{"compound": "Ba2AgGa3Ge4", "space_group": "P-4m2", "method": "r2SCAN meta-GGA", "V/N [A^3/atom]": 22.9}